| compound | space group | theory | result |
|---|---|---|---|
| barium aluminum germanide Ba2Al3Ge | P-6m2, No. 187 | DFT-PBEsol | (ρλ)_ab 16.06 10⁻¹⁶ Ω m²; ρλ product along [001] 119.9 10⁻¹⁶ Ω m²; Poisson's ratio (Hill) 0.233; isotropic aggregate VP 4.383 km/s; transverse sound velocity vt of the polycrystalline aggregate 2.585 km/s; elastic Debye temperature θD 277.7 K |
| cadmium aluminate | Pnma, No. 62 | r2SCAN+D3(BJ) | mean atomic volume 9.3 Å^3/atom |